{"formula": "CaLaRu", "sg": "P4/mmm", "case": "(114) surface", "xc": "DFT (r2SCAN)", "electron work function [eV]": 2.7}
{"formula": "BiScTe2", "sg": "R-3m", "case": "(01-15) surface", "xc": "DFT (r2SCAN)", "remark": "perhaps lowered by a distortion", "surface formation energy [J m-2]": 0.0}
{"formula": "TiAg2", "sg": "P6/mmm", "xc": "r2SCAN, from the Fermi surface", "r2SCAN mean plasma frequency ωp [eV]": 4.77}
{"formula": "K3VO4", "sg": "Pnma", "case": "temperature: 300", "xc": "Boltzmann equation in PET-MAD, on a structure that the potential relaxed and DFT didn't", "mean ratio of phonon linewidth to phonon frequency at 300 K from the Boltzmann equation with MLIP force constants [%]": 12.98}
{"formula": "La5Sn2O12", "sg": "C2/m", "xc": "DFT (r2SCAN)", "calculated density [g cm⁻³]": 6.19, "formation energy with respect to competing phases [meV/atom]": 63, "E_coh [eV atom⁻¹]": 6.19, "electronic DOS g(EF) [per eV per atom]": 0.51}
{"formula": "Sc3HfN4", "sg": "Cmmm", "xc": "DFT (PBEsol)", "calculated E_gap [eV]": 0.0}
{"formula": "TlAg2InO4", "sg": "P-3m1", "case": "temperature: 300, grain: 50", "xc": "DFT (r2SCAN)", "τ_4ph⁻¹/τ_tot⁻¹ for heat-carrying modes (r2SCAN-BTE, T = 300 K) [%]": 19.4, "thermal-conductivity-weighted median phonon mean free path at 300 K from r2SCAN BTE calculations [nm]": 64.1, "ratio of polycrystalline to single-crystal lattice thermal conductivity for 50 nm grains at 300 K in r2SCAN [%]": 51}
{"formula": "OF2 (0 0 1) surface", "sg": "Imm2", "xc": "r2SCAN+rVV10", "surface formation energy [J m-2]": 0.1}
{"formula": "ScMnNi2", "sg": "P4/mmm", "xc": "DFT (r2SCAN)", "maximum local moment m_max [μ_B]": 3.79, "saturation magnetisation μ_0M_s [T]": 0.92, "abs(P(EF)) [%]": 57, "E(lowest non-FM order) − E(FM) [meV per magnetic atom]": 18}
{"formula": "Ti5CS4 (01-18) surface", "sg": "R-3m", "xc": "DFT (r2SCAN)", "surface formation energy [J m-2]": 1.7}
{"formula": "WTeSe", "sg": "P-3m1", "xc": "r2SCAN+rVV10", "calculated density [g cm⁻³]": 9.35, "formation energy with respect to competing phases [meV/atom]": 51, "E_coh [eV atom⁻¹]": 4.82}
{"formula": "(VO)2P2O7", "sg": "Pbcn", "xc": "r2SCAN+U", "calculated density [g cm⁻³]": 3.43, "formation energy with respect to competing phases [meV/atom]": 7}